PBEsol predicts that TiPtSi [F-43m] (+0.5% biaxial strain in the (001) plane) (remark: without LO-TO splitting) has a top optical phonon of 298 cm⁻¹.
MACE-MPA-0 (machine-learned potential) gives CdZn8 [I4/mmm] (remark: without LO-TO splitting) a top optical phonon of 142 cm⁻¹.